Ba3Lu2O6 (#139) was studied in DFT-PBEsol, where its photon energy at which the absorption coefficient reaches 10 μm⁻¹ equals 3.930 eV, its reflectance (589 nm) equals 14.51 %, its index of refraction n for 589 nm light equals 2.231, its optical constant k at λ = 589 nm equals 0.000, its index of refraction n for 193 nm light equals 2.392 and its optical constant k at λ = 193 nm equals 1.169.
When Si (Fd-3m) is measured, the refractive index is 3.5 (typical value). diamond cubic Si (#227) was studied in DFT (r2SCAN), where its photon energy at which the absorption coefficient reaches 10 μm⁻¹ equals 2.868 eV, its reflectance (589 nm) equals 36.03 %, its index of refraction n for 589 nm light equals 4.003, its optical constant k at λ = 589 nm equals 0.000, its index of refraction n for 193 nm light equals 1.001 and its optical constant k at λ = 193 nm equals 2.835.
Within TASK, B6NP5 (#25) (under biaxial strain of -1.5% in the (001) plane) is found to have a photon energy at which the absorption coefficient reaches 10 μm⁻¹ of 3.832 eV, a reflectance (589 nm) of 25.28 %, an index of refraction n for 589 nm light of 3.022, an optical constant k at λ = 589 nm of 0.017, an index of refraction n for 193 nm light of 4.359 and an optical constant k at λ = 193 nm of 1.780.
LaScAl2O6 (P-3m1) was studied in GW (G0W0@r²SCAN), where its photon energy at which the absorption coefficient reaches 10 μm⁻¹ equals 5.856 eV, its reflectance (589 nm) equals 9.637 %, its index of refraction n for 589 nm light equals 1.900, its optical constant k at λ = 589 nm equals 0.000, its index of refraction n for 193 nm light equals 2.482 and its optical constant k at λ = 193 nm equals 0.209.
Cs2CdAsH (#11) was studied in TASK, where its photon energy at which the absorption coefficient reaches 10 μm⁻¹ equals 2.898 eV, its reflectance (589 nm) equals 15.34 %, its index of refraction n for 589 nm light equals 2.288, its optical constant k at λ = 589 nm equals 0.000, its index of refraction n for 193 nm light equals 1.419 and its optical constant k at λ = 193 nm equals 1.026.
Within DFT-PBEsol, K2PbSnGeS4 (#8) is found to have a photon energy at which the absorption coefficient reaches 10 μm⁻¹ of 1.496 eV, a reflectance (589 nm) of 30.69 %, an index of refraction n for 589 nm light of 3.339, an optical constant k at λ = 589 nm of 0.666, an index of refraction n for 193 nm light of 1.297 and an optical constant k at λ = 193 nm of 1.855.
Ca2AlTaO6 (Fm-3m) (on the lattice of Sr2AlTaO6) was studied in mBJ, where its photon energy at which the absorption coefficient reaches 10 μm⁻¹ equals 5.672 eV, its reflectance (589 nm) equals 10.20 %, its index of refraction n for 589 nm light equals 1.938, its optical constant k at λ = 589 nm equals 0.000, its index of refraction n for 193 nm light equals 2.284 and its optical constant k at λ = 193 nm equals 1.542.
Within hybrid DFT (HSE06), Ga7N2P5 (#119) is found to have a photon energy at which the absorption coefficient reaches 10 μm⁻¹ of 2.704 eV, a reflectance (589 nm) of 27.28 %, an index of refraction n for 589 nm light of 3.175, an optical constant k at λ = 589 nm of 0.182, an index of refraction n for 193 nm light of 2.363 and an optical constant k at λ = 193 nm of 3.108.